Simulation summary

Compound	Space group	Functional	Result
Zr2Ti2Au	Cmmm	PET-OMat-S (machine-learned potential)	min. optical phonon freq. at Γ (imag. as negative) 53.41 cm-1
cubic NaAu₃HfTe₄	P-43m	hybrid DFT (HSE06)	theoretical energy gap 1.31 eV
orthorhombic ZnPt₄Ni₂Pd₂	Imm2	hybrid DFT (HSE06)	net magnetic moment μ 0.40 Bohr magnetons per atom
rhombohedral LiAgPb₂Cl₆	R3	DD-r²SCANH	onset of the high-absorption region (α ≥ 10/μm) 5.652 eV; reflectivity at 589 nm 10.82 %; refractive index at 589 nm 1.980; 589 nm extinction coefficient 0.000; refractive index at 193 nm 2.852; 193 nm extinction coefficient 0.642